Simulation summary

DFT-HSE06 run on Sc4AsSe4 [I4/m], (110) surface, 12.0 Å film (remark: doubtful: it includes the strain energy of another functional's geometry) finished: specific surface energy = 0.89 J m-2
mTASK run on VMo2TaS8 [No. 44], neutral tantalum on the molybdenum site, 24 atoms/cell finished: density of electronic states g(E) within roughly 0.4 eV on either side of the Fermi level = 0.154 states/eV per atom, spin polarization near the Fermi level = 8.12 %, net spin magnetisation per cell = 4.025 μB, maximum site-projected spin moment = 1.693 μB
DFT-r2SCAN run on Pb3CdSSe3, ultrathin sheet (remark: doubtful) finished: E_vac − E_VBM = 4.76 eV
DFT-PBEsol run on Sr3LaAg2Zn2 [Cm] finished: mean atomic volume = 29.0 Å3/atom